Calculated properties

## baddeleyite-type hafnium(IV) oxide, Ta interstitial, charge 0, spin 1/2, about C1 symmetry, nucleus: Hf with 7 O at 2.07 to 2.30 Å and 1 Ta at 2.60 Å, 2.6 Å from the atom with the most spin
PBEsol on HSE06 geometries results
∫(ρ↑ − ρ↓) dV over the atom's Voronoi cell: 0.070 electrons